compound	symmetry	system	functional	remark	result
bare W(110)	-	MoCl5 adsorbed on a full inhibitor layer of hexafluoroacetylacetone (enol) (bound by Hhfac → C5HO2F6* + ½ H2; 2.0 per nm²), 1.48 nm² cell, gas at 10 Pa	transition-state theory on optB88-vdW//r²SCAN+rVV10	not checked against measurements; with estimated vibrations	log10 θ<sub>eq</sub> of the intact molecule at 400 °C, neglecting reactions 0.0
β-Si<sub>3</sub>N<sub>4</sub>(0001) with mixed NH<sub>2</sub> (6.0 per nm²) and NH (6.0 per nm²) termination	-	reaction N-Hf(C5H5)(NMe2)2* + NH3 + NH3 → N-Hf(C5H5)(NH2)(NMe2)* + HNMe2 + NH3 (co-reactant's ligand exchange; following N-H* + HfCp(NMe2)3 → N-Hf(C5H5)(NMe2)2* + HNMe2; the grafted Hf is bonded to one NH of the surface), 1.50 nm² cell	r²SCAN+rVV10	-	lower bound on the imaginary frequency of the transition state 528 cm⁻¹
single molybdenum adatom on Ta(110) whose surface layer is a quarter In	-	-	r²SCAN+rVV10	this method missed its lab check on metal adatoms; the added element's arrangement is assumed	E<sub>ads</sub> (vs. isolated atom, negative = bound) -4.197 eV
rutile TiO<sub>2</sub> with 2 Al_Ti and 1 V_O per 16-f.u. cell	-	lowest arrangement found, (110) film clamped to the lattice of MoO2, space group P1, the ideal rutile cell's axes a ≤ b	PBEsol	the same calculation in r2SCAN+rVV10 missed its lab check; the rutile cell can't hold a distortion that may lower it; functionals disagree on whether it's polar; for one orientation of the dopants; the cell is polar, so this may be a frozen ferroelectric's response; r2SCAN+rVV10 missed a lab check of how strain shifts anatase's soft mode; undoped rutile TiO2 comes out much too soft	soft-mode frequency (E ∥ a) 40 cm⁻¹; soft-mode frequency (E ∥ b) 40 cm⁻¹; soft-mode frequency along the c axis 63 cm⁻¹; fraction of the a-axis ionic permittivity due to the soft mode 0.61; proportion of the ionic dielectric response along b arising from the soft phonon 0.57; relative contribution of the soft mode to the lattice dielectric constant along c 0.45
reaction acac* + HI* → Hacac* + I* on Rh(111)	-	Hacac: acetylacetone (enol), acac: acetylacetonate	harmonic transition-state theory on r²SCAN+rVV10//rev-vdW-DF2	the same calculation in rev-vdW-DF2 missed its lab check on barriers; no saddle, as the path falls straight to the products; the slab's lower magnetic state isn't used	log₁₀(k<sub>1</sub>/s⁻¹), forward step, per site with θ = 1 for each adsorbed reactant, T = 200 °C 13.0; log₁₀(k<sub>1</sub>/s⁻¹), forward step, per site with θ = 1 for each adsorbed reactant, T = 300 °C 13.1; log₁₀(k<sub>1</sub>/s⁻¹), forward step, per site with θ = 1 for each adsorbed reactant, T = 400 °C 13.1; log₁₀(k_−1/s⁻¹), reverse step, per site with θ = 1 for each reacting adsorbate, T = 300 °C -2.5
atomic O adsorbed on Ru(10-15)	-	-	rev-vdW-DF2	-	d<sub>min</sub>(O–Ru), adsorbate O to surface Ru 1.89 Å
single Mo dopant replacing a host atom 4.5 Å under the Pd(111) surface	-	-	rev-vdW-DF2	this method missed its lab check on pure metals	E<sub>sub</sub> (Mo replacing Pd, solid Mo and Pd as references) -1.27 eV
beta-Ga<sub>2</sub>O<sub>3</sub>	C2/m, #12	hafnium substituting for gallium (Hf<sub>Ga</sub>), in its lowest form at each charge	HSE06	not checked against measurements	lowest principal value of the elastic dipole tensor for q = +1, E<sub>F</sub> = E<sub>VBM</sub> (positive = expansive) 7.9 eV; middle eigenvalue of the elastic dipole tensor, charge state +1, E<sub>F</sub> at the valence band maximum (positive for lattice expansion) 9.3 eV; most positive principal value of the elastic dipole tensor for charge state +1, Fermi level pinned at the VBM (positive for an expansive defect) 10.3 eV
CuAu-I Ga<sub>0.5</sub>Al<sub>0.5</sub>As	-	indium substituting for aluminum (In<sub>Al</sub>), an ordered alloy	DD-RSH-CAM	-	only stable charge state 0.00 e
In-Ga-Zn oxide (amorphous, 2:1:2 metal atomic ratio)	-	O atom (bonded to 1 Ga and 2 Zn; to 1 In and 2 Zn without the defect; 2.68 Å from the defect) at interstitial H (charge -1; as a hydroxyl; nearest metals Ga at 2.5 Å, Ga at 2.6 Å, Zn at 2.7 Å, Zn at 2.7 Å and Zn at 3.0 Å)	r2SCAN	not checked against measurements; a learned potential made the glass; it may ionize in a larger cell; metals trap two of the electrons, and in HSE06 such forms are almost never as stable as charge +1; includes a lasting rearrangement of the glass; without the cell's charged background, about 0.2 eV higher per unit of positive charge; with the core hole its sign may differ	initial-state chemical shift of the O 1s binding energy from its mean in the defect-free film -0.52 eV; O 1s binding energy shift in the initial-state approximation, relative to the same atom without the defect -0.41 eV
scandium and fluorine co-doped monoclinic ZrO<sub>2</sub> (P21/c) with cation-site and anion-site dopant fractions of 6.25% and 3.12% respectively	-	stress-free, one quasi-random Zr30Sc2O62F2 cell	r²SCAN+rVV10	-	mean Z* of Sc 3.97 e; mean Z* of Zr 5.27 e; mean Z* of O -2.63 e; mean Z* of F -1.52 e
an isolated pair of neutral P and Os atoms	-	lowest electronic state found, relative to the separate atoms	scalar-relativistic PBE0	not checked against measurements; lacks spin-orbit coupling, which matters here	potential energy of interaction with the atoms 0.9 Å apart 194.9 eV; potential energy of interaction with the atoms 1 Å apart 120.1 eV; potential energy of interaction with the atoms 1.1 Å apart 73.80 eV; potential energy of interaction with the atoms 1.2 Å apart 45.17 eV; potential energy of interaction with the atoms 1.3 Å apart 27.01 eV; potential energy of interaction with the atoms 1.4 Å apart 14.83 eV
the gas-phase dissociation CH2FCH=CH2 → C2H3 + CH2F	-	parent molecule: 3-fluoropropene	r²SCAN-D4//ωB97X-D3(BJ)	not checked against measurements	bond dissociation energy D_0 3.98 eV
wurtzite-structure AlN with 8.33% of its cation sites occupied by B	-	(0001) film at -3% biaxial strain, one quasi-random Al44B4N48 cell	PBEsol	not checked against measurements	ε<sub>11</sub>^S (static, ⊥ c) 8.09; clamped static relative permittivity along the c axis 9.74
bare Mo(110) slab	-	RuO4 adsorbed, 1.12 nm² cell	optB88-vdW//r²SCAN+rVV10	not checked against measurements	non-dissociative adsorption energy (negative if bound) -8.19 eV
Mn substituting for Si at the (011) twin boundary in C54 TiSi2	-	0.88 solute atoms per nm², with a the shortest axis and c the longest	r2SCAN	not checked against measurements	E<sub>seg</sub> at the most stable site vs. the same site type in bulk TiSi<sub>2</sub> (negative if bound) -0.31 eV
low-density amorphous InGaZnO<sub>4</sub> (5.53 g/cm³)	-	O atom (bonded to 1 In, 1 Ga and 1 Zn at 1.83 to 2.12 Å), defect-free, quenched sample 5	LAK on r²SCAN geometries	such values missed their lab check; a learned potential made the glass	C_Q(¹⁷O) 4.78 MHz
H-precovered GaN(0001), reaction site excepted	-	reaction Cl* + H* → HCl(g) (recombinative desorption) at two neighbouring top atoms (Ga-Cl and Ga-H), H on three top atoms in four, 1.05 nm² cell	r²SCAN+rVV10	-	ZPE contribution to the reaction energy, taken to the separated products -0.08 eV
the hcp Ru(0001) / B20 CoSi(001) junction	-	listed from the bottom up, matched at 15:5 surface cells, strained by up to 1.2%, each crystal's close-packed rows turned from the last one's by 3°	PBEsol + Landauer transport	the same calculation in r2SCAN missed its lab check on sharp joins of pure metals; an idealized interface; sensitive to the cell, as the crystal has few channels; its magnetic state is unsure	Sharvin-corrected specific resistance 18.1 fΩ m²; average reflection probability R for electrons incident from the lower Ru side 97.6 %; averaged electron reflection probability from the overlying CoSi side 46.3 %; Landauer–Büttiker conductance per unit area 0.03973 ×10¹⁵ S/m²
gas-phase dissociation SiMe2(OMe)2 → SiMe2(OMe) + OCH3	-	-	PBE0-D3(BJ)//ωB97X-D3(BJ)	not checked against measurements	bond dissociation energy D_0 4.88 eV
Si(100)-(2×1), with one F on each dimer atom	-	etch step (*Si)2(*SiF)CF + F2(g) → (*Si)(*SiF)CF2 + *SiF (F2 breaking the C-Si back bond; C in place of the reacting Si atom), 1.18 nm² cell	RPBE//r²SCAN+rVV10	not checked against measurements	energy of reaction (infinitely separated reactants to product) -4.51 eV
dried amorphous SiO<sub>2</sub> surface with strained, exposed Si and a free OH density of 1.4 nm⁻²	-	N atom (bonded to 2 C and Si, and to Si of the surface) of intact adsorbed trimethyl(pyrrolidino)silane, coverage 0.69 per nm²	r²SCAN ΔSCF on r²SCAN+rVV10 geometries	not checked against measurements; one small patch, and a learned potential made the glass; the surface is metastable, as it has a lower form	core-level N 1s binding-energy shift (relative to N bonded to 2 C and Si in gaseous SiMe3(NC4H8)) 2.56 eV; initial-state part of the N 1s shift (relative to N bonded to 2 C and Si in gaseous SiMe3(NC4H8)) 3.61 eV; final-state (screening) part of the N 1s shift (relative to N bonded to 2 C and Si in gaseous SiMe3(NC4H8)) -1.05 eV
Mg(0001) substrate with a pseudomorphic Os coating	-	-	r²SCAN+rVV10	this method missed its lab check on wetting	ΔE<sub>f</sub> (ML 1) per atom vs. unstrained bulk metal, negative for wetting 3.00 eV; layer-resolved formation energy per atom, ML 2, relative to unstrained bulk metal 0.93 eV; layer-resolved formation energy per atom, ML 3, relative to unstrained bulk metal 0.89 eV; formation energy of the first monolayer per unit area, from the bulk metal and the bare substrate 5.50 J m⁻²; E<sub>b</sub>(1 ML) = (E<sub>slab</sub> + N E<sub>atom</sub> − E<sub>ML</sub>/slab)/N 5.56 eV; energy per film atom to move the first monolayer from on top of the substrate to just below its top layer -1.48 eV
monoclinic HfO2	P21/c	La on Hf's site next to a vacancy of O, charge 0, spin 1/2, on the O site with 3 Hf at a mean 2.08 Å, about C1 symmetry, nucleus: Hf with 6 O at 2.06 to 2.17 Å, with the most spin	PBEsol on HSE06 geometries	-	Voronoi atomic spin population ρ 0.227 electrons